Computed values

CH3C(CH3)N(ads) on Co(0001) by rev-vdW-DF2 -> Bader charge on the adsorbate (net) -0.56 e, ΔΦ_ads at an area of 0.85 nm² per adsorbate -0.92 eV, wavenumber of the stiffest harmonic adsorbate mode 3008 cm-1
CHF3 adsorbed on a free monolayer of MoS2, with one top S in 16 missing, coverage 0.72 per nm², intact by r2SCAN+rVV10 -> Bader charge on the adsorbate (net, positive for electron loss) -0.03 e, ΔE_vac on adsorption 0.09 eV
SiCl adsorbed on the O-precovered (12.1 nm⁻²), Si-terminated (112) surface of tetragonal MoSi2, surface cell area 1.24 nm² by rev-vdW-DF2 (remark: the surface itself rearranges; the layer rearranges into a lower form than its reference; may include a further rebuilding of the surface) -> Bader charge on the adsorbate (net) 0.09 e, ΔΦ (after minus before adsorption) 0.05 eV, wavenumber of the stiffest harmonic adsorbate mode 493 cm-1
SiH2(NEt2)2 adsorbed on Si(100)-(2×1), with one Cl on each dimer atom, coverage 0.42 per nm², intact by r2SCAN+rVV10 -> Bader charge on the adsorbate (net, positive for electron loss) 0.02 e, ΔE_vac on adsorption -0.10 eV
Hf(NMe2)4 adsorbed on fluorinated wurtzite ZnO(10-10), with 11.9 F per nm², coverage 0.50 per nm², intact by r2SCAN+rVV10 (remark: the surface is metastable, as it has a lower form; a bond of the surface opens) -> Bader charge on the adsorbate (net, positive for electron loss) 0.42 e, ΔE_vac on adsorption -1.43 eV
S adatom on clean NiAl(110), surface coverage 1.08 /nm² by r2SCAN+rVV10 -> Bader charge on the adsorbate (net, positive for electron loss) -1.16 e, change in surface work function due to the adsorbate 0.06 eV, absolute Hirshfeld spin moment of the adsorbate 0.00 μ_B
Co(EtCp) adsorbed on Al/Co-terminated CoAl(110) by rev-vdW-DF2 -> Bader charge on the adsorbate (net) -0.39 e, ΔΦ_ads at an area of 0.91 nm² per adsorbate -0.77 eV, wavenumber of the stiffest harmonic adsorbate mode 3148 cm-1
SiH2 adsorption on Ni-terminated δ-Ni2Si(100), axes ordered b < a < c by rev-vdW-DF2 -> Bader charge on the adsorbate (net) 0.21 e, ΔΦ_ads at an area of 1.05 nm² per adsorbate 0.02 eV, wavenumber of the stiffest harmonic adsorbate mode 2086 cm-1
Ru(CO)4 adsorbate on the Al termination of RuAl(100) with an existing C2H5 adlayer (3.7 C2H5 nm⁻²), surface cell area 1.07 nm² by rev-vdW-DF2 (remark: it may split as it lands) -> Bader charge on the adsorbate (net) -2.20 e, ΔΦ (after minus before adsorption) 0.59 eV, wavenumber of the stiffest harmonic adsorbate mode 2012 cm-1
RhH(CO)3(ads) on Rh(111) by rev-vdW-DF2 -> Bader charge on the adsorbate (net) -0.39 e, ΔΦ_ads at an area of 1.01 nm² per adsorbate 0.40 eV, wavenumber of the stiffest harmonic adsorbate mode 2027 cm-1
BH3 adsorbed on bare CoSi2(111), ending in a Si-Co-Si trilayer, coverage 0.91 per nm², intact by r2SCAN+rVV10 -> Bader charge on the adsorbate (net, positive for electron loss) -0.50 e, change in surface work function due to the adsorbate 0.15 eV
WOCl4 adsorbed on bare α-Al2O3(0001), coverage 0.73 per nm², intact by r2SCAN+rVV10 (remark: partly dissociated, with a bond stretched by over 18%; at best metastable, as a reacted form is lower in r2SCAN+rVV10; a bond of the surface opens) -> Bader charge on the adsorbate (net, positive for electron loss) -0.61 e, ΔE_vac on adsorption 0.37 eV
CCHOH(ads) on Ir(111) by rev-vdW-DF2 -> Bader charge on the adsorbate (net) -0.21 e, ΔΦ_ads at an area of 1.03 nm² per adsorbate -0.28 eV, wavenumber of the stiffest harmonic adsorbate mode 3406 cm-1
CH2 adsorbed on a β-Si3N4(0001) surface terminated with 6.0 NH2 nm⁻² and 6.0 NH nm⁻², non-dissociative adsorption, θ = 0.67 nm⁻² by r2SCAN+rVV10 (remark: at best metastable, as a reacted form is lower in r2SCAN+rVV10) -> Bader charge on the adsorbate (net, positive for electron loss) -0.23 e, ΔE_vac on adsorption 0.56 eV, absolute Hirshfeld spin moment of the adsorbate 0.00 μ_B
Al(N(CH3)2)2 adsorbed on Al-terminated γ-TiAl(110) by rev-vdW-DF2 -> Bader charge on the adsorbate (net) -0.80 e, ΔΦ_ads at an area of 1.37 nm² per adsorbate -0.84 eV, wavenumber of the stiffest harmonic adsorbate mode 2986 cm-1
atomic F adsorbed on Si-terminated IrSi(011) (axes b < a < c) precovered with 5.7 F per nm², surface cell area 1.57 nm² by rev-vdW-DF2 (remark: the surface itself rearranges; an adsorbed state may be short-lived) -> Bader charge on the adsorbate (net) -0.83 e, ΔΦ (after minus before adsorption) 0.10 eV, wavenumber of the stiffest harmonic adsorbate mode 652 cm-1
CH3 adsorbed on Ru(0001) precovered with 1 ML H in fcc hollows, non-dissociative adsorption, θ = 0.99 nm⁻² by r2SCAN+rVV10 (remark: at best metastable, as a reacted form is lower in r2SCAN+rVV10) -> Bader charge on the adsorbate (net, positive for electron loss) -0.12 e, change in surface work function due to the adsorbate -0.14 eV, absolute Hirshfeld spin moment of the adsorbate 0.00 μ_B
CH3CH2CH2(ads) on Mo(321) by rev-vdW-DF2 -> Bader charge on the adsorbate (net) -0.44 e, ΔΦ_ads at an area of 1.11 nm² per adsorbate -0.49 eV, wavenumber of the stiffest harmonic adsorbate mode 3010 cm-1
CH3CH2CH2 on the Ni/Si-terminated (111) surface of NiSi by rev-vdW-DF2 -> Bader charge on the adsorbate (net) -0.61 e, ΔΦ_ads at an area of 1.16 nm² per adsorbate -0.28 eV, wavenumber of the stiffest harmonic adsorbate mode 3007 cm-1
ZrCl4 on H-terminated Si0.5Ge0.5(100)-(2×1), with one H per dimer atom, non-dissociative adsorption, θ = 0.82 nm⁻² by r2SCAN+rVV10 (remark: one random arrangement of the alloy) -> Bader charge on the adsorbate (net, positive for electron loss) -0.07 e, ΔE_vac on adsorption 0.39 eV
CHC on Co/Si-terminated CoSi(100) in the presence of preadsorbed SiCl (9.4 × 10¹⁴ cm⁻²), surface cell area 1.17 nm² by rev-vdW-DF2 (remark: the layer rearranges into a higher form than its reference, and a lower one may exist) -> Bader charge on the adsorbate (net) -1.54 e, ΔΦ (after minus before adsorption) 0.35 eV, wavenumber of the stiffest harmonic adsorbate mode 2949 cm-1
O2 adsorbate on a hydroxylated Y2O3(111) surface (bixbyite structure) with a bridging OH coverage of 3.1 per nm², non-dissociative adsorption, θ = 0.52 nm⁻² by r2SCAN+rVV10 (remark: the gap nearly closes, so it's sensitive to the cell and method) -> Bader charge on the adsorbate (net, positive for electron loss) -0.11 e, ΔE_vac on adsorption 0.00 eV, absolute Hirshfeld spin moment of the adsorbate 1.86 μ_B
HfCl4 adsorbed on bare hexagonal La2O3(0001), coverage 0.83 per nm², intact by r2SCAN+rVV10 -> Bader charge on the adsorbate (net, positive for electron loss) -0.31 e, ΔE_vac on adsorption 0.97 eV
SF6 on the bare surface of amorphous InGaZnO4, non-dissociative adsorption, θ = 0.86 nm⁻² by r2SCAN+rVV10 (remark: one small patch, and a learned potential made the glass) -> Bader charge on the adsorbate (net, positive for electron loss) -0.02 e, ΔE_vac on adsorption -0.48 eV